DFT results

Task: estimate the r2SCAN result for PdIn6Ge2 [P-62m].
Answer: V/N 22.7 A^3/atom

Task: estimate the r2SCAN result for HfZrIr2 [Cmcm].
Answer: real part of the dielectric constant at a wavelength of 633 nm 5.6 and ε″(633 nm) 22

Q: What does r2SCAN give for SrZn4Sn3 [P4/mmm]?
A: The unscreened Drude plasma frequency ħω_p is 4.30 eV, the minimum unscreened ħω_p over polarizations is 3.37 eV, the lowest plasmon energy ħω_pl is 12.34 eV, the solar absorptance α_s (opaque) is 38 %, the visible light transmittance of a 10 nm film is 21 % and the hyperbolic bandwidth is 0.00 eV.

Q: What does r2SCAN give for the 119Sn Mössbauer spectrum of Sr2HfSnO6 [Fm-3m]?
A: The Sn isomer shift relative to CaSnO3 or SnO2 is -0.03 mm/s and the electric quadrupole splitting at the tin nucleus is 0.00 mm/s.

Q: What does r²SCAN+rVV10 give for AgSn3Te4 [P2/c]?
A: The computed electronic band gap is 0.00 eV.

Q: What does r2SCAN give for Co2Ni6Pt [C2/m] (remark: metallic, and in good metals electrons carry most of the heat)?
A: The ratio of bulk modulus to shear modulus is 2.25, the longitudinal sound velocity is 5.68 km s⁻¹, the transverse sound velocity is 3.00 km s⁻¹, the average acoustic velocity is 3.35 km s⁻¹, the Debye temperature is 447 K and the lower limit of lattice thermal conductivity is 1.3 W m⁻¹ K⁻¹.

Task: estimate the r2SCAN result for YMgCuZn [F-43m].
Answer: unscreened Drude plasma frequency ħω_p 5.00 eV, lowest plasmon energy ħω_pl 12.63 eV, localized surface plasmon resonance quality factor −ε_1/ε_2 at 633 nm 0.72, solar absorptance α_s (opaque) 41 %, visible light transmittance of a 10 nm film 53 % and mean imaginary part of the interband dielectric function from 800 to 2500 nm 31

Q: What does r2SCAN give for Ce5Y2O13 [R3m]?
A: The energy above hull (E_hull) is 47 meV atom⁻¹, the cohesive energy is 6.96 eV atom⁻¹ and the ρ is 6.48 g/cm³.